DFT results

With r2SCAN+rVV10, we obtain for the etch step (*N)2SiF2 + HF(g) + NH3(g) → (*N)SiF3 + *NH + NH3(g) (HF breaking the Si-N back bond, with NH3 as the proton's relay; once the site has reacted with 1 HF) on a-Si₃N₄ surface model with 4.3 NH₂ sites and 4.3 NH sites per nm² (Si site, starting coordination 2 F (1.59, 1.60 Å) + 2 N (1.71, 1.73 Å), rupture of the 1.71 Å bond, lateral cell area 1.16 nm²) (remark: one patch of a glass that a learned potential made; one site of one small amorphous model; the surface is metastable, as it has a lower form) a HOMO level of the slab before the etch step (E_vac = 0) of -5.00 eV and a vacuum-referenced lowest unoccupied eigenvalue of the slab prior to the step of -1.09 eV.